DFT results

formula & space group & case & measured & method & remark & result \\
\hline
BaZrPd2Sb2 & P-3m1, trigonal & - & - & SOGGA & doubtful: it includes the strain energy of another functional's geometry & formation energy -0.9 eV per atom \\
ZnSe & Pmmn, orthorhombic & (100)-oriented surface, 4.0 Å thick layer & ZnSe (F-43m): surface energy = 0.6 J/m² ((110) face, fracture energy, fracture experiments) & PET-OMat-S+D3(BJ) (machine-learned potential) & - & surface energy 0.4 J/m² \\
Hf4RhCu & P4/mmm, tetragonal & (110)-oriented surface, 9.0 Å thick layer & - & BEEF-vdW & doubtful: it includes the strain energy of another functional's geometry & surface energy 2.0 J/m² \\
Mg2Cr2O7 & C2/m & (110) surface, 9.9 Å film & - & DFT (r2SCAN) & - & ionization energy 5.2 eV \\
ZrSi2-type HfGe2 & - & - & - & rVV10 & doubtful: it includes the strain energy of another functional's geometry & formation energy -0.3 eV per atom \\
CsScHgF6 & P312, trigonal & O-on-F substitution, x_O = 16.7% & - & DFT (r2SCAN) & - & net spin moment of the cell 1 μB; largest spin moment on one atom 0.874 μB \\
In7GaAs5Sb3 & Pm & neutral In vacancy (site 7 of 7), 32-atom cell, from the pure elements & - & DFT-PBEsol & - & formation energy 2.3 eV \\
L12-ordered Fe3Pt & - & Pd-on-Pt substitution, substituted fraction x = 1/8 & - & DFT-PBEsol & - & density of states within about 0.4 eV of the Fermi level 1.229 states/eV per atom; spin polarisation near the Fermi level -28.58 %; net spin moment of the cell 65.08 μB; largest spin moment on one atom 2.651 μB \\
VIr8Ni2 & P-1, triclinic & Pd-on-Ir substitution (site 4 of 4), substituted fraction x = 1/24 & - & DFT (r2SCAN) & - & density of states within about 0.4 eV of the Fermi level 0.952 states/eV per atom \\
RhPt4 & R-3m, rhombohedral & - & - & BLYP & - & density of states within about 0.4 eV of the Fermi level 1.565 states/eV per atom \\
ordered In0.8Ga0.2P0.4Sb0.6 & P1, triclinic & - & - & hybrid DFT (HSE06) & - & computed widest gap near the Fermi level 0.289 eV; computed gap between filled and empty levels 0.289 eV \\
Fe5Ir & Cmmm & (010) surface, 13.0 Å film & - & hybrid DFT (HSE06) & - & work function 3.2 eV \\
NbW3Se7Te & P3m1 & I substituting for Se (site 4 of 7), 1 in 21 & - & r²SCAN+SOC & - & density of states within about 0.4 eV of the Fermi level 0.213 states/eV per atom \\
wurtzite CdS & - & Ca-on-Cd substitution, substituted fraction x = 1/18 & - & PET-OMAD-S (machine-learned potential) & - & substitution energy -2.4 eV \\
ordered OsSi0.5Ge0.5 & P2_1, monoclinic & - & - & WC & doubtful: it includes the strain energy of another functional's geometry & formation energy -0.1 eV per atom \\
ordered Mn8Si0.5Ge0.5 & C2/m, monoclinic & - & - & DFT-PBEsol & - & formation energy -0.1 eV per atom \\